IrPt4Pd3 [C2/m] | DFT-r2SCAN | lattice constant a: 5.514 Å | lattice constant b: 5.514 Å | lattice constant c: 8.344 Å